First-principles data

[DFT-r2SCAN] ordered W0.75Mo0.25SSe [Pm, no. 6] (remark: doubtful: it includes the strain energy of another functional's geometry): enthalpy of formation = -0.80 eV per atom
[DFT-PBEsol] ordered Na0.5Li0.5NO3 [R-3, no. 148] (remark: doubtful: it includes the strain energy of another functional's geometry): enthalpy of formation = -1.06 eV per atom